Computed values

HSE06 run on CoPt4Cu3 (P1) finished: density of electronic states g(E) within roughly 0.4 eV on either side of the Fermi level = 0.394 states/eV per atom, spin polarization ratio near the Fermi energy = -10.26 %, maximum local spin moment = 2.419 μ_B
r2SCAN run on Ta2Rh5Ni (#55), iron replacing nickel, 1/4 substitution finished: density of electronic states g(E) within roughly 0.4 eV on either side of the Fermi level = 0.577 states/eV per atom, spin polarization ratio near the Fermi energy = 3.97 %, maximum local spin moment = 2.870 μ_B
r2SCAN run on NiAuAgIn2 (P3m1), neutral In vacancy (next to 3 Ag, 3 Au, 3 In and 2 Ni), 30-atom cell finished: density of electronic states g(E) within roughly 0.4 eV on either side of the Fermi level = 0.483 states/eV per atom
HSE06 run on NbNi5 (#216), tungsten replacing niobium, 1/4 substitution finished: density of electronic states g(E) within roughly 0.4 eV on either side of the Fermi level = 0.474 states/eV per atom